Simulation summary

hexagonal Ca1 Ge3 V1 (space group No. 194) by PET-OMAD-S (machine-learned potential) → enthalpy of formation -0.38 eV atom⁻¹
tetragonal In1 Mg1 Pt2 (space group No. 139) by r2SCAN+rVV10 → V/N 16.3 Å³ per atom
monoclinic Cu1 Ga1 Mg4 (001) surface (space group No. 15), 9.5 Å film by SG4 → density of states N(E) averaged over approximately EF ± 0.2 eV 0.428 states/eV per atom
trigonal Al1 As6 Ga4 In1 (space group No. 143) by DFT (r2SCAN) → V/N 23.7 Å³ per atom